Computed values

With LAK on r²SCAN geometries, we obtain for rhombohedral (R3m) InGaZnO₄ in which 6.25% of the In is replaced by Si ([Si] = 7.7×10²⁰ cm⁻³) (crystal with Ga and Zn in separate layers, periodic array of neutral dopants, at the undoped r2SCAN lattice, no spin-orbit coupling) (remark: the same calculation in HSE06 missed its lab check) a c-axis optical effective mass of the undoped host at the same electron density in the rigid-band approximation of 0.400 m_0 and an optical effective mass perpendicular to the c axis (undoped host, rigid bands, same electron concentration) of 0.391 m_0.
With TASK on r²SCAN geometries, we obtain for bulk SnO₂ (P42/mnm) in which Ta substitutes for 6.25 mol% of the Sn (dopant density 1.7×10²¹ cm⁻³) (periodic array of neutral dopants, at the undoped r2SCAN lattice, no spin-orbit coupling) (remark: the same calculation in HSE06 missed its lab check; dopant states pin the Fermi level, so the carrier count is an estimate) a c-axis optical effective mass of the undoped host at the same electron density in the rigid-band approximation of 0.376 m_0 and an optical effective mass perpendicular to the c axis (undoped host, rigid bands, same electron concentration) of 0.453 m_0.
With TASK on r²SCAN geometries, we obtain for GaN in the P63mc structure containing 9.2×10²⁰ germanium impurities per cubic centimeter on 2.08% of the gallium lattice positions (periodic array of neutral dopants, at the undoped r2SCAN lattice, no spin-orbit coupling) (remark: the same calculation in HSE06 missed its lab check) a c-axis optical effective mass of the undoped host at the same electron density in the rigid-band approximation of 0.374 m_0 and an optical effective mass perpendicular to the c axis (undoped host, rigid bands, same electron concentration) of 0.425 m_0.
With LAK on r²SCAN geometries, we obtain for rhombohedral (R3m) InGaZnO₄ in which 6.25% of the In is replaced by Ti ([Ti] = 7.7×10²⁰ cm⁻³) (crystal with Ga and Zn in separate layers, periodic array of neutral dopants, at the undoped r2SCAN lattice, no spin-orbit coupling) (remark: the same calculation in HSE06 missed its lab check; dopant states pin the Fermi level, so the carrier count is an estimate) a c-axis optical effective mass of the undoped host at the same electron density in the rigid-band approximation of 0.386 m_0 and an optical effective mass perpendicular to the c axis (undoped host, rigid bands, same electron concentration) of 0.379 m_0.
With LAK on r²SCAN+rVV10 geometries, we obtain for 2H-WS2 (P63/mmc) with P on 1.56% of the S sites (5.7×10²⁰ cm⁻³) (bulk layered crystal, periodic array of neutral dopants, at the undoped r2SCAN+rVV10 lattice, no spin-orbit coupling) (remark: the same calculation in HSE06 missed its lab check) an optical (conductivity) effective mass of holes in the c direction (undoped host, RBA, same carrier density) of 0.882 m_0 and a conductivity effective mass perpendicular to c for the undoped host with rigid bands at the same hole concentration of 0.690 m_0.
Calculations on rhombohedral (R3m) InGaZnO₄ in which 6.25% of the Ga is replaced by Ti ([Ti] = 7.7×10²⁰ cm⁻³) (crystal with Ga and Zn in separate layers, periodic array of neutral dopants, at the undoped r2SCAN lattice, no spin-orbit coupling) with TASK on r²SCAN geometries (remark: the same calculation in HSE06 missed its lab check; dopant states pin the Fermi level, so the carrier count is an estimate) yield a c-axis optical effective mass of the undoped host at the same electron density in the rigid-band approximation of 0.401 m_0 and an optical effective mass perpendicular to the c axis (undoped host, rigid bands, same electron concentration) of 0.386 m_0.
Calculations on SnO2 (P42/mnm) with F on 1.04% of the O sites (5.7×10²⁰ cm⁻³) (periodic array of neutral dopants, at the undoped r2SCAN lattice, no spin-orbit coupling) with DFT-r2SCAN (remark: the same calculation in HSE06 missed its lab check) yield a c-axis optical effective mass of the undoped host at the same electron density in the rigid-band approximation of 0.303 m_0 and an optical effective mass perpendicular to the c axis (undoped host, rigid bands, same electron concentration) of 0.369 m_0.
Calculations on R3m InGaZnO₄ with 6.25% of the O atoms replaced by H (3.1×10²¹ cm⁻³) (crystal with Ga and Zn in separate layers, periodic array of neutral dopants, site beside 1 Ga and 3 Zn, at the undoped r2SCAN lattice, no spin-orbit coupling) with DFT-r2SCAN (remark: the same calculation in HSE06 missed its lab check) yield a c-axis optical effective mass of the undoped host at the same electron density in the rigid-band approximation of 1.01 m_0 and an optical effective mass perpendicular to the c axis (undoped host, rigid bands, same electron concentration) of 0.561 m_0.